DFT results

r2SCAN gives Cu2ZnSnSSe3 (space group P1) (-1.5% uniaxial strain along [001]) a longest Zn–X distance (X = first-shell neighbor) of 2.466 angstrom and an average lateral strain of 0.472 %.